{"compound": "intermetallic Mg₂Pd₃Zn₆", "space_group": "P-1", "method": "r2SCAN", "average volume of magnesium atoms by Bader partitioning [Å^3]": 5.7, "average volume of palladium atoms by Bader partitioning [Å^3]": 20.7, "average volume of zinc atoms by Bader partitioning [Å^3]": 14.8}